First-principles data

decomposition of surface-bound CH2CCH to surface-bound CHCCH and hydrogen adatom on Mo(111) by rev-vdW-DF2 (remark: this method missed its lab check) → activation barrier from the adsorbed reactant 0.66 eV
polar orthorhombic (Pca21) HfO2 with In on 3.12% of the cation sites and Ta on 3.12% of the cation sites, unstressed, one Hf30InTaO64 special quasi-random structure, single-domain, long axis labelled 1, positive 3 along the polarization relative to the fluorite parent phase by r²SCAN+rVV10 (remark: not checked against measurements) → elastic constant C11 401 GPa, elastic constant C22 415 GPa, elastic constant C33 403 GPa, elastic constant C23 134 GPa, elastic constant C13 117 GPa, elastic constant C12 155 GPa
Si-Si oxidation in the Si(SiH3)3-SiH3 silicon cluster model by H2O2(aq), 3 extra explicit H2O, [etchant] = 1 M, multistep oxidation pathway by r²SCAN-D4/SMD//B3LYP-D4 (remark: this method missed its lab check; in ωB97M-V/SMD it lies below a neighboring minimum, so is no barrier from that side) → Gibbs energy of the first transition state relative to the separated reactants (Si-O forms and 2 H transfers, 25 °C) 86.1 kJ/mol
methylated a-SiO2 representing SiOCH, with surface densities of 2.8 nm⁻² for Si-CH3 and 1.4 nm⁻² for OH, reaction OH* + EtOH → OEt* + H2O (EtOH = ethanol), simulation cell cross-section 1.45 nm² by rev-vdW-DF2//r²SCAN+rVV10 (remark: r2SCAN+rVV10 missed its lab check on barriers; one patch of a glass that a learned potential made; the slab may have a lower form) → activation barrier (from the adsorbed state) 1.22 eV, transition-state energy (relative to the separated reactants) 0.49 eV
gas-phase ion-pair formation e⁻ + SiHEt3 → SiEt3⁺ + H⁻ + e⁻ by PBE0-D3(BJ)//ωB97X-D3(BJ) (remark: not checked against measurements) → thermochemical threshold energy at 0 K 9.21 eV
NiAl(001)/BaTiO3(001)/NiAl(001) capacitor (P4mm film, Ni-terminated electrodes) under short-circuit boundary conditions, 16 cation planes thick, ending in TiO2 below and BaO above, CsCl-type NiAl strained to fit the film, abrupt single-domain model, polarized toward the top interface, reached by spontaneous reversal from the opposite polarity, at the interface that the polarization points toward by r²SCAN+rVV10 (remark: not checked against measurements) → distance from the film's outermost cations to the electrode's first plane 2.77 Å, buckling of the electrode's first plane 0.15 Å, Bader charge of the nearer half of the electrode -1.40 e/nm², mean Bader charge of the film's outermost O -1.24 e, greatest height of the film's O beyond its outermost cations -0.11 Å
single Bi atom on freestanding 1H-WS2 monolayer with two adjacent S vacancies in the top S layer by rev-vdW-DF2 on r²SCAN+rVV10 geometries (remark: the same calculation in r2SCAN+rVV10 missed its lab check) → binding energy (at its deepest site, against the free atom, positive if bound) 2.93 eV, energy relative to the free atom (at the transition state for passing through) 4.77 eV, energy relative to an adatom on the pristine sheet (at its deepest site) -2.61 eV, energy relative to an adatom on the pristine sheet (at the transition state for passing through) 5.10 eV
low-density non-crystalline InGaZnO4 (mass density 5.24 g/cm³), O atom (neighbours Ga at 1.84 Å (which has 4 O), Ga at 1.96 Å (5 O), In at 2.11 Å (5 O); 2.43 Å from the defect) at an O vacancy (charge +2; the missing O was bonded to 1 In, 1 Ga and 1 Zn; nearest metals In at 2.5 Å, Zn at 2.7 Å, Ga at 2.8 Å, Zn at 3.0 Å and In at 3.1 Å), smeared by 1 eV, energy axis anchored to the peak position measured for ZnO by LAK with a full core hole on r²SCAN geometries (remark: such values missed their lab check; a learned potential made the glass) → onset of the O K-edge absorption (where the cross-section reaches 0.25 Mb) 532.06 eV, centroid of the O K-edge absorption (over 528 to 548 eV) 538.59 eV, peak energy of the O K-edge absorption (1st of 4 peaks) 534.9 eV, peak energy of the O K-edge absorption (2nd of 4 peaks) 538.7 eV, peak energy of the O K-edge absorption (3rd of 4 peaks) 542.3 eV, peak energy of the O K-edge absorption (4th of 4 peaks) 545.4 eV
W(001)/orthorhombic Hf0.5Zr0.5O2/W(001) stack with 6.0 extra O atoms per nm², W atom (bonded to 1 H at 1.86 Å, 2 O at 2.16 to 2.17 Å and 6 W at 2.66 to 3.41 Å; bonded to the added H; in the electrode's outer plane that the polarization points towards) at interstitial H (0.4 Å outside the electrode's outer plane that the polarization points towards) in a stack by r²SCAN ΔSCF (remark: atoms' shifts narrowly missed their lab check; one small model of the interface; the stack has a lower, rebuilt form) → core-level W 4f7/2 binding energy (from the Fermi level, calibrated to one measured line) 31.29 eV, core-level W 4f binding-energy shift (relative to the mean line inside the electrode without the defect) 0.30 eV
amorphous In-Ga-Zn-O (In:Ga:Zn = 3:1:1), O atom (of a hydroxyl; neighbours In at 2.13 Å (which has 6 O), In at 2.18 Å (6 O), In at 2.25 Å (6 O); H at 0.975 Å; 0.98 Å from the defect) at interstitial H (charge +1; as a hydroxyl; nearest metals In at 2.4 Å, In at 2.5 Å, In at 2.6 Å, Ga at 3.1 Å and In at 3.1 Å) by LAK with a full core hole on r²SCAN geometries (remark: such values missed their lab check; a learned potential made the glass) → shift of the onset of the O K-edge absorption (relative to the same atom without the defect) 2.47 eV, shift of the centroid of the O K-edge absorption (relative to the same atom without the defect) 1.07 eV
reaction [Co(H2O)6]²⁺ + H2P2O7²⁻ ⇌ [Co(H2P2O7)(H2O)4] + 2 H2O in aqueous solution, ligand, in any protonation state: pyrophosphate by PBE0-D3(BJ)/SMD//B3LYP-D4 with no outer waters (remark: the same calculation in ωB97M-V/SMD missed its lab check; the method's mean absolute error on like measurements is 8.8 log units) → log10 of the binding constant at 25 °C 13.1
wurtzite GaN with Mg on 8.33% of the cation sites and Nb on 4.17% of the cation sites, stress-free, one quasi-random Ga42Mg4Nb2N48 cell by r²SCAN+rVV10 → mean Born effective charge of Ga (perpendicular to c) 2.66 e, mean Born effective charge of Ga (along c) 2.79 e, mean Born effective charge of Mg (perpendicular to c) 1.90 e, mean Born effective charge of Mg (along c) 2.00 e, mean Born effective charge of Nb (perpendicular to c) 3.77 e, mean Born effective charge of Nb (along c) 4.42 e
freestanding (101)-oriented tetragonal ZrO2 (P42/nmc) thin film with a thickness of 6 cation layers, indexed to lattice parameters 3.6, 3.6 and 5.2 Å, clean slab, each 45 Å² surface cell containing 1 O vacancy and 2 Gd on outermost-layer Zr sites by one-shot HSE06 on r²SCAN+rVV10 orbitals and geometries (remark: the same calculation in r2SCAN+rVV10 missed its lab check; the doped film is only metastable with the dopants in the middle) → segregation energy from the film's middle (negative if favorable) -0.563 eV per Gd
amorphous gallium-zinc oxide (1:1 Ga:Zn), Ga atom (bonded to 5 O; 3.35 Å from the defect) at an O vacancy holding one H (charge +1; as H on metal; the missing O was bonded to 2 Ga and 2 Zn; nearest metals Zn at 1.8 Å, Zn at 2.0 Å, Ga at 2.5 Å, Zn at 3.0 Å and Ga at 3.0 Å) by HSE06 on r²SCAN geometries (remark: such values missed their lab check; a learned potential made the glass) → quadrupole coupling C_Q of ⁷¹Ga -26.9 MHz
perovskite SrTiO3 with 1 Hf for Ti in 4 formula units, (001) film at 0% biaxial strain, space group P1, pseudocubic axes a ≤ b by r²SCAN+rVV10 (remark: this method missed its lab check; for one orientation of the dopants; the cell is polar, so this may be a frozen ferroelectric's response; r2SCAN+rVV10 missed a lab check of how strain shifts anatase's soft mode; omits the quantum motion that keeps real SrTiO3 non-polar) → soft-mode frequency along a 95 cm-1, soft-mode frequency along b 97 cm-1, soft-mode frequency along c 51 cm-1, soft-mode share of the ionic permittivity along a 0.16, soft-mode share of the ionic permittivity along b 0.12, soft-mode share of the ionic permittivity along c 0.12
gas-phase reaction SiCl3(NHiPr) → SiCl3 + NHiPr by a collision-limit estimate on CCSD(T)//PBE0-D3(BJ) (remark: not checked against measurements) → log10 of an upper bound on the high-pressure rate constant in s⁻¹ (200 °C) -29.0, log10 of an upper bound on the high-pressure rate constant in s⁻¹ (300 °C) -20.4, log10 of an upper bound on the high-pressure rate constant in s⁻¹ (400 °C) -14.4
the gas-phase dissociation ZnCl(O2CH)⁺ (rearranged) → Zn(O2CH) + Cl⁺ by ωB97M-V//ωB97X-D3(BJ) (remark: not checked against measurements) → dissociation energy at 0 K 6.64 eV
cubic aluminium arsenide, lanthanum substitutional on aluminum (La_Al), charge-neutral by HSE06 (partly with r²SCAN force constants) + T-matrix (remark: not checked against measurements; from a small supercell, whose images affect the defect strongly) → resonant phonon-scattering frequency 1.1 THz
W on S's site in free-standing monolayer WS2 (2H) under 4% biaxial tension by r²SCAN+rVV10 (remark: not checked against measurements) → formation energy when neutral (from bcc W and α-S) 6.74 eV, formation energy when neutral (W-rich) 5.54 eV, formation energy when neutral (S-rich) 9.13 eV
H2O adsorption complex on clean Cu(100), associative (non-dissociative) adsorption at 0.99 nm⁻² by r²SCAN+rVV10 → shortest bond from adsorbate O to surface Cu 2.18 Å, largest change in O-H bond length on adsorption 0.008 Å
gas-phase reaction Fe(guan)2 → Fe(guan) + guan, guan: N,N'-diisopropyl-2-dimethylamidoguanidinato by PBE0-D3(BJ) → shortest Fe-N distance to the leaving ligand in the reactant 2.039 Å, longest Fe-N distance to the leaving ligand in the reactant 2.048 Å, total Wiberg-Mayer bond order to the leaving ligand 0.68, Bader charge on the leaving ligand in the reactant -0.64 e, electronic dissociation energy to unrelaxed fragments 479 kJ/mol
amorphous In-Ga-Zn-O (In:Ga:Zn = 5:1:6), Zn atom (bonded to 4 O and 1 H; to 5 O without the defect; 1.87 Å from the defect) at interstitial H (charge -1; as H on metal; nearest metals In at 1.9 Å, Zn at 1.9 Å, Zn at 2.4 Å, In at 2.5 Å and Ga at 3.2 Å) by HSE06 on r²SCAN geometries (remark: such values missed their lab check; a learned potential made the glass; usually not the lowest form at this charge) → quadrupole coupling C_Q of ⁶⁷Zn -22.0 MHz
RuAl (Pm-3m), (320) surface, unreconstructed, vicinal to (110), lowest-energy edge termination in PBEsol at midway chemical potentials, whose least coordinated atom is Al with 8 neighbours, with 0.5 more Al atoms per period than the crystal and its terraces would have by LDA on rescaled PBEsol geometries (remark: not checked against measurements) → surface energy (chemical potentials midway between the pure elements' limits) 2.40 J/m2
the reaction cyclo[CH(CH3)CH2CH2CH2CH2]* → cyclo[C(CH3)CH2CH2CH2CH2]* + H* on Ru(0001) by rev-vdW-DF2 → C-H distance in the transition state (breaking bond) 1.56 Å, magnitude of the transition state's imaginary frequency (rigid slab) 898 cm-1, net Bader charge on the adsorbate in the transition state -0.13 e, zero-point correction to the forward barrier -0.17 eV